DFT results

Formula, Space group, Case, Functional, Remark, Isotropic ²⁷Al hyperfine coupling a [MHz], Axial ²⁷Al hyperfine coupling b (A∥ = a + 2b) [MHz]
wurtzite AlN, -, "P_N, charge +3, spin 1/2, about C1 symmetry, nucleus: Al with 3 N at 1.82 to 1.87 Å and 1 P at 2.22 Å, 2.22 Å from the atom with the most spin", r²SCAN on HSE06 geometries, "a lower, rearranged state exists; the isotropic part lacks core polarization", -15.1, -0.35
alpha-Al2O3, R-3c, "vacancy of O, charge -1, spin 1/2, about C1 symmetry, nucleus: Al with 5 O at 1.89 to 2.04 Å, with the most spin", HSE06 hybrid DFT, this charge is never the stable one; the isotropic part lacks core polarization, 729, 21.9